Calculated properties

Al3As2Sb (Pm), neutral Sb-on-As antisite (site 3 of 4), 48-atom cell, from the pure elements
functional: PET-OMat-S+D3(BJ) (machine-learned potential)
formation enthalpy: 0.7 eV

Al4Ni2IrRu (R-3m), neutral antisite Al on the Ir sublattice (Al_Ir), 32-atom cell, from the pure elements
functional: r²SCAN
formation enthalpy: 2.4 eV

MgZn3SSe3 (P3m1), neutral Li interstitial, 32-atom cell, from the pure elements
functional: SCAN+rVV10
remark: doubtful: it includes the strain energy of another functional's geometry
formation enthalpy: 0.7 eV

Ni3Pt4CoSi4 (Pm), neutral Pt vacancy (V_Pt) (12-fold site), 24-atom cell, from the pure elements
functional: GGA-PBEsol
formation enthalpy: 1.3 eV

Ga3PAs2 (P3m1), neutral Ga vacancy (V_Ga) (site 4 of 6), 36-atom cell, from the pure elements
functional: LDA
remark: doubtful: it includes the strain energy of another functional's geometry
formation enthalpy: 3.2 eV

TiTa2VSi8 (C2), neutral Ta vacancy, 36-atom cell, from the pure elements
functional: HSE
remark: doubtful: it includes the strain energy of another functional's geometry
formation enthalpy: 1.2 eV

In3AgZr5 (P6_3/mcm), neutral Zr vacancy (V_Zr) (14-fold site), 36-atom cell, from the pure elements
functional: PET-OMAD-S (machine-learned potential)
formation enthalpy: 2.4 eV

MgLa2Au3Ga4 (P-4m2), neutral Mg interstitial, 30-atom cell, from the pure elements
functional: GGA-PBEsol
formation enthalpy: 1.9 eV

BiSc4Te2Se (P2/m), neutral B interstitial (B_i), 32-atom cell, from the pure elements
functional: HSE
remark: doubtful: it includes the strain energy of another functional's geometry
formation enthalpy: 2.1 eV

MnLi2I5 (Cm), neutral I vacancy (V_I) (site 1 of 4), 32-atom cell, from the pure elements
functional: HSE
remark: doubtful: it includes the strain energy of another functional's geometry
formation enthalpy: 0.2 eV

CaSb2S4 (P1), neutral S vacancy (site 5 of 8), 28-atom cell, from the pure elements
functional: r²SCAN
remark: doubtful: it includes the strain energy of another functional's geometry
formation enthalpy: 0.9 eV

SnGaAg4 (C2/m), neutral Ag vacancy (V_Ag) (next to 7 Ag, 1 Ga and 4 Sn), 24-atom cell, from the pure elements
functional: PET-OMat-S (machine-learned potential)
formation enthalpy: 0.4 eV

Zn14AgHf (Amm2), neutral Zn vacancy (V_Zn) (next to 1 Ag, 1 Hf and 12 Zn), 32-atom cell, from the pure elements
functional: GGA-PBEsol
formation enthalpy: 0.8 eV

Pd6CoMn (P4/mmm), neutral O interstitial (O_i), 32-atom cell, from the pure elements
functional: HSE
remark: doubtful: it includes the strain energy of another functional's geometry
formation enthalpy: 0.6 eV

CuAg7 (I4/mmm), neutral antisite Cu on the Ag sublattice (Cu_Ag) (next to 8 Ag and 4 Cu), 32-atom cell, Ag-rich
functional: HSE
remark: doubtful: it includes the strain energy of another functional's geometry
formation enthalpy: -0.2 eV

Hf2ZrTiSi8 (C222), neutral Zr-on-Hf antisite, 24-atom cell, from the pure elements
functional: PET-OMat-S (machine-learned potential)
formation enthalpy: -0.2 eV